Formula	Case	Theory	Remark	Relative TS energy ΔE$_{TS}$ (w.r.t. the gas-phase reactant and guest-free glass) [eV]	Barrier to reaction from the molecule's energetically most favourable state beside the bond [eV]
a-SiO$_{2}$ with a low mass density	reaction Si-O + H2 → Si-H + H-O of one molecule with one Si-O bond, scission of a representative 1.61 Å bond, with 4 O around the attacked silicon and 2 Si subtending 125° at the leaving oxygen	r2SCAN on r2SCAN+rVV10 geometries	barely checked against measurements; the glass is a bond-switching model; probably about 0.2 eV too low, to judge by coupled cluster on molecules; leaves out any barrier to the bond's final parting	2.69	2.64